Simulation summary

crystal  space group  case  theory  remark  result
bond cleavage in isolated Ta(NH2)2⁻ giving Ta(NH2) + NH2⁻  -  -  ωB97M-V//ωB97X-D3(BJ)  not checked against measurements  dissociation energy D_0 3.94 eV
amorphous Si3N4 with 4.3 NH2 and 4.3 NH per nm²  -  reaction N-H* + Hf(NMe2)4 → N-Hf(NMe2)3* + HNMe2 (Hf(NMe2)4 = tetrakis(dimethylamido)hafnium) at a full inhibitor layer of acetylacetone (enol) (bound by Hacac + NH2* → C5H7O2* + NH3; 3.4 per nm²), 1.16 nm² cell  rev-vdW-DF2//r2SCAN+rVV10  not checked against measurements; from a constrained structure, not a true saddle; its edge-sharing tetrahedra may be unusually reactive; one patch of a glass that a learned potential made; the slab has a lower form  ETS relative to the separated reactants 5.16 eV; ΔE‡ (from the adsorbed state) 6.01 eV; increase in TS energy caused by the inhibitor, relative to the uninhibited surface, each at its best site 5.79 eV
the reaction Al(N(CH3)2)2(Me-amd)* → Al(N(CH3)2)(Me-amd)* + N(CH3)2* on Al/Co-terminated CoAl(110)  -  Me-amd: N,N'-dimethylacetamidinate  harmonic transition-state theory on optB88-vdW//rev-vdW-DF2  the same calculation in rev-vdW-DF2 missed its lab check on barriers; the program warned about an electronic state; a lower path, on which other bonds change too, may exist  log10 of the forward rate constant in s⁻¹ at 200 °C 4.9; log10 of the forward rate constant in s⁻¹ at 300 °C 6.2; log10 of the forward rate constant in s⁻¹ at 400 °C 7.1; common logarithm of the rate constant of the back reaction in s⁻¹ per site, at 300 °C and unit coverages -1.2; log₁₀ of the surface reaction probability per collision from the gas phase at 300 °C 0.0
short-circuited SrVO3(001)/wurtzite AlN(0001)/SrVO3(001) capacitor with SrO-terminated electrodes  -  8 cation planes thick, cubic perovskite SrVO3 strained to fit the film, single domain, planes counted from the interface that the polarization points away from  r2SCAN+rVV10  not checked against measurements; an electrode reconstructed; an interface reacted  DOS at the Fermi level in cation layer 1 8.6e-05 per eV per cation; DOS at the Fermi level in cation layer 2 2.5e-05 per eV per cation; DOS at the Fermi level in cation layer 3 7.2e-06 per eV per cation; DOS at the Fermi level in cation layer 4 2e-05 per eV per cation; DOS at the Fermi level in cation layer 5 0.00018 per eV per cation; DOS at the Fermi level in cation layer 6 0.00084 per eV per cation
polar orthorhombic Hf0.5Zr0.5O2 (space group 29) with cation-site Al at 6.25% and compensating O vacancies on 1.56% of the O sublattice  -  film constrained in plane to the (001) net of the polar phase, biaxially strained by 0%, own lowest-energy orientation, alloy modeled by one Hf15Zr15Al2O63 SQS  r2SCAN+rVV10  not checked against measurements  pseudocubic short-axis length 5.019 Å; bpc (apc ≤ bpc ≤ cpc) 5.052 Å; maximum pseudocubic lattice parameter 5.240 Å
InGaZnO4  P2/m  Au on Ga's site, Ga and Zn ordered in rows, charge 0, atom: Zn with 5 O at 1.91 to 2.42 Å, 3.7 Å from the defect  r2SCAN ΔSCF  such values missed their lab check, which had only other elements  Zn 2p XPS chemical shift relative to the defect-free host -0.28 eV; initial-state component of the zinc 2p XPS chemical shift, referenced to the defect-free host -0.22 eV; screening contribution to the Zn 2p binding-energy shift with respect to the pristine crystal -0.06 eV
clean NiAl(110) slab  -  surface Ni atom (bonded to H, 6 Al and 4 Ni, and to Si of the adsorbate; level with the adsorbate-free surface's top heavy atom; one of 2 alike) beside intact adsorbed Si2H6, adsorption density 1.08 nm⁻²  RPBE ΔSCF on r2SCAN+rVV10 geometries  its lab check passed, but had no case like this; partly dissociated, with a bond stretched by over 18%  nickel 2p3/2 electron binding energy below the Fermi level after calibration against a single experimental peak 853.21 eV; Ni 2p3/2 binding energy shift relative to the substrate peak 0.34 eV
hydroxylated m-HfO2(-111) (2.3 terminal OH and 2.3 μ-OH per nm²)  -  band of the Hf-Cl stretch of Cl bonded to Hf (mixed with the skeletal bend at Hf bonded to seven O; 2 modes per cell) at the reacting site after the step O-HfCl3* + H2O → O-HfCl2(OH)* + HCl (earlier: HfCl4 binds at O-H and loses Cl as HCl), 1.3 nm² supercell  r2SCAN+rVV10  the product may have lower forms  mean bond length ⟨r⟩ of the stretching bonds 2.353 Å; Cartesian harmonic force constant k coupling the two atoms along their bond 12.7 eV/Å²
silanol-terminated SiO2 (α-cristobalite, (101) face) with 4.9 single ≡Si–OH sites per nm²  -  Si atom (in C2H6Si; bonded to 2 C, and to O of the surface) of the adsorbed product of the step O-SiMe2(NMe2)* + H → O-SiMe2* + HNMe2 (earlier: SiMe2(NMe2)2 binds at O-H and loses NMe2 as HNMe2), adsorption density 0.61 nm⁻²  HSE06 ΔSCF on r2SCAN+rVV10 geometries  not checked against measurements; the product may have lower forms  ΔEb(Si 2p3/2) vs. gas-phase (CH3)2Si[N(CH3)2]2 (Si bonded to 2 N and 2 C) 1.06 eV
gas-phase reaction BiCl2(NEtMe) → BiCl2 + NEtMe  -  -  r2SCAN-D4//PBE0-D3(BJ)  not checked against measurements  bond dissociation enthalpy (BDE) at 298 K 170.0 kJ/mol
isolated Cu adatom at an Ta-alloyed A-type step edge on Cu(111) (Ta in alternate edge sites)  -  -  transition-state theory on PBEsol with r2SCAN+rVV10's prefactor  the same calculation in r2SCAN+rVV10 missed its lab check on barriers; the added element's arrangement is assumed  hopping rate per path along the step edge, at its foot, at 25 °C 1.6e+06 s⁻¹; hopping rate per path along the step edge, at its foot, at 100 °C 3e+07 s⁻¹; hopping rate per path along the step edge, at its foot, at 250 °C 8.5e+08 s⁻¹; hopping rate per path along the step edge, at its foot, at 400 °C 5.5e+09 s⁻¹
TiN (100), bare  -  reaction GaMe3 → C3H8Ga* + H* (by C-H scission, on the surface's metal atoms; GaMe3 = trimethylgallium), 1.16 nm² surface unit cell  optB88-vdW//r2SCAN+rVV10  not checked against measurements  ΔEr for forming the adsorbed products from the non-interacting reactants -0.27 eV
Langmuir–Hinshelwood step Al(CH3)2* + MoO2Br2* → Al(CH3)2Br* + MoO2Br* on Mo(110)  -  -  r2SCAN+rVV10//rev-vdW-DF2  the same calculation in rev-vdW-DF2 missed its lab check; only an estimate, as no saddle converged; a reactant or product has no intact minimum  activation barrier with respect to the separately adsorbed reactants 0.36 eV
clean W(110)  -  tetrakis(tert-butoxo)hafnium adsorbed on a full inhibitor layer of 3-hexyne (bound by hexyne → C6H9* + ½ H2; 3.4 per nm²), less one molecule per cell,, 1.48 nm² surface unit cell  r2SCAN+rVV10  -  shortest H(molecule)–H(inhibitor) distance 2.14 Å; elevation of the precursor's Hf above the highest non-hydrogen atom of the undisturbed layer 2.6 Å; Bader charge of the adsorbate -0.02 e
LaPt2B  P6222  r²SCAN geometry  LAK + Boltzmann transport with a constant mean free path  the same calculation in r2SCAN missed its lab check; a component's sign depends on the scattering that is assumed  normal Hall coefficient at 295 K (low field along a, negative for n-type conduction) 1.09 ×10⁻¹⁰ m³/C; low-field ordinary Hall coefficient RH at 295 K for B ∥ c -19.8 ×10⁻¹⁰ m³/C; 295 K ordinary Hall coeff. (low field, avg. over directions, − for electrons, + for holes) -5.87 ×10⁻¹⁰ m³/C
gaseous Ru(CO)(NH3)  -  name: ammine(carbonyl)ruthenium  binary-encounter-Bethe (BEB) theory on Hartree-Fock orbitals with an ωB97M-V threshold  not checked against measurements; Hartree-Fock's electronic state may differ from DFT's  total electron-impact ionization cross section Q_ion(50 eV) 12.2 Å²; total electron-impact ionization cross section Q_ion(70 eV) 12.8 Å²; total electron-impact ionization cross section Q_ion(100 eV) 12.6 Å²; total electron-impact ionization cross section Q_ion(200 eV) 10.3 Å²; total electron-impact ionization cross section Q_ion(500 eV) 6.21 Å²; total electron-impact ionization cross section Q_ion(1000 eV) 3.81 Å²
V_O near the a-Al2O3/a-In3GaZn2O8 interface  -  2.4 Å into the amorphous In3GaZn2O8 from interface 2, total charge +1, reaction: H in the O vacancy → the vacancy + H on a nearby anion  HISS  one path at one site in one model; may include a change elsewhere in the stack; not checked against measurements  forward energy barrier 1.26 eV; reverse reaction barrier 1.24 eV; total-energy change from initial to final state 0.01 eV
gas-phase reaction SnMe3(SiH3) → SnMe2(SiH3) + Me  -  -  r2SCAN-D4//PBE0-D3(BJ)  -  bond dissociation enthalpy (BDE) at 298 K 257.8 kJ/mol
the gas-phase reaction Al(CH3CH(CH2)CH3)2(acac) → Al(CH3CH(CH2)CH3)(acac)(CH3) + CH3CHCH2  -  acac: acetylacetonate  optB88-vdW//PBE0-D3(BJ)  the same calculation in ωB97M-V missed its lab check on main-group barriers  single-step activation enthalpy at 298 K 215.9 kJ/mol
brookite TiO2 with 4 Sc for Ti and 2 O vacancies in 8 formula units  -  lowest arrangement found, stress-free, space group P1  r2SCAN+rVV10  not checked against measurements; the brookite cell is probably only metastable; the brookite cell is partly reconstructed; the brookite cell's phonons weren't tested  min(a, b, c) 5.112 Å; middle value of the three lattice constants 5.275 Å; max(a, b, c) 10.236 Å; V per formula unit 34.02 Å^3; maximum atomic displacement from ideal positions 1.29 Å
HfO2 on Si(001) with a nitrided SiO2 interfacial layer  -  N atom (bonded to 2 Si at 1.68 to 1.70 Å and 1 Hf at 2.13 Å; 0.5 Å into the amorphous SiO2 from the SiO2/HfO2 interface nearest the channel's lower face) in a stack  r2SCAN ΔSCF on HSE06 geometries  atoms' shifts narrowly missed their lab check; one small model of the interface  binding energy of the nitrogen 1s core level with respect to the top of the silicon valence band, calibrated on one measured line 396.65 eV
gas-phase reaction In(Me-amd) + H2O → In(OH) + HMe-amd  -  Me-amd: N,N'-dimethylacetamidinato  transition-state theory on r2SCAN-D4//PBE0-D3(BJ)  not checked against measurements; the saddle lies below the separated products; the reactants first form a complex; the barrier from the reactants' complex may be much higher  log10 of the reaction frequency per molecule (s⁻¹) in 100 Pa of co-reactant at 200 °C 5.2; log10 of the reaction frequency per molecule (s⁻¹) in 100 Pa of co-reactant at 300 °C 4.6; log10 of the reaction frequency per molecule (s⁻¹) in 100 Pa of co-reactant at 400 °C 4.3
dissociative electron capture by BrF to give Br + F⁻ in the gas phase  -  -  B2GP-PLYP-D3(BJ)//ωB97X-D3(BJ)  not checked against measurements  Eth (thermochemical, 0 K) -0.96 eV
aqueous half-reaction [Cu(C6H4O2)(H2O)2] + e⁻ ⇌ [Cu(C6H5O2)(OH)]⁻ + H2O  -  ligand, in any protonation state: catecholate  LC-ωPBE-D3(BJ)/SMD//B3LYP-D4 with no outer waters and a literature proton hydration energy  the same calculation in ωB97M-V/SMD missed its lab check; the method's mean absolute error on like measurements is 0.44 V; a ligand is largely a radical, so the oxidation state is only formal  standard half-cell reduction potential versus SHE 0.29 V
extra Rb atom in OSG (SiCOH) in which one quarter of the bridges are CH2  -  net charge +1, Fermi energy at midgap, cell average over ground-state sites  r2SCAN+rVV10 on r2SCAN geometries  not checked against measurements; the glass is a bond-switching model  E_sol vs. bulk Rb -1.87 eV; solution energy relative to a free Rb atom -2.70 eV
polar orthorhombic HfO2 (space group 29) with cation-site Gd at 12.5% and compensating O vacancies on 3.12% of the O sublattice  -  zero stress, single Hf28Gd4O62 SQS, single domain, axis 1 ∥ long axis, axis 3 ∥ P (fluorite reference)  r2SCAN+rVV10  -  electronic (clamped-ion) part of the piezoelectric coefficient e33 0.50 C/m2; relaxed-ion minus clamped-ion piezoelectric constant e33 -1.32 C/m2; unrelaxed-ion elastic constant C33 430 GPa
gas-phase dissociation AlH(vinyl)⁻ → Al(vinyl) + H⁻  -  -  ωB97M-V//ωB97X-D3(BJ)  not checked against measurements  dissociation energy D_0 2.19 eV
hexagonal Ni3Sn  -  r²SCAN geometry  DFT (PBEsol)  -  ballistic conductance per unit area across the (0001) plane 0.841 ×10¹⁵ S/m²; ballistic conductance per unit area across the (10-10) plane 0.438 ×10¹⁵ S/m²; ballistic conductance per unit area across the (11-20) plane 0.457 ×10¹⁵ S/m²; ballistic conductance per unit area across the (10-11) plane 0.678 ×10¹⁵ S/m²
isolated neutral Ne–Cl diatomic system  -  lowest-energy state found, zero impact parameter, as a function of c.m. collision energy  scalar-relativistic LDA  not checked against measurements  distance of closest approach at 1000 eV 0.366 Å; distance of closest approach at 3000 eV 0.2247 Å
a-InZnO (In:Zn = 1:3)  -  Zn atom (bonded to 4 O; to 5 O without the defect; 2.94 Å from the defect) at interstitial H (charge -1; as a hydroxyl; nearest metals In at 2.4 Å, Zn at 2.5 Å, Zn at 2.6 Å, Zn at 2.8 Å and Zn at 2.9 Å)  r2SCAN meta-GGA  not checked against measurements; a learned potential made the glass; it may ionize in a larger cell; metals trap two of the electrons, and in HSE06 such forms are almost never as stable as charge +1; includes a lasting rearrangement of the glass; without the cell's charged background, about 0.2 eV higher per unit of positive charge; with the core hole its sign may differ  initial-state zinc 1s core-electron binding energy minus its mean value in the film without defects 0.27 eV; initial-state Zn 1s core-level shift (CLS) from the same atom's binding energy in the pristine structure 0.34 eV
gas-phase addition of SiH4 to Nb((CH3)3CN)(N(CH3)2)3 to give Nb((CH3)3CNH)(N(CH3)2)3(SiH3) (with SiH4 as the second reactant)  -  -  ωB97X-D3(BJ)  -  r_H–Si (broken bond, product geometry) 2.64 Å; Mayer bond index for the cleaved H-Si bond in the product 0.00; r(Nb–Si) for the bond formed in the product 2.59 Å; Mayer bond order of the product's new niobium–silicon bond 0.96; r(H–N) for the bond formed in the product 1.01 Å; Mayer bond order of the product's new hydrogen–nitrogen bond 0.95
bare α-Al2O3(0001)  -  surface O atom (bonded to 2 Al, and to Si of the adsorbate; 0.4 Å above the adsorbate-free surface's top heavy atom) beside reacted SiMe3(OMe) (split into C3H9OSi (on Al and O) and CH3 (on Al)), coverage 0.73 per nm²  PBEsol ΔSCF on r2SCAN+rVV10 geometries  its lab check passed, but had no case like this; other products may be lower  binding energy Eb of the oxygen 1s level with respect to the vacuum level of the surface without adsorbates (calibrated to one measured line) 536.73 eV; O 1s binding energy shift relative to the substrate peak 1.27 eV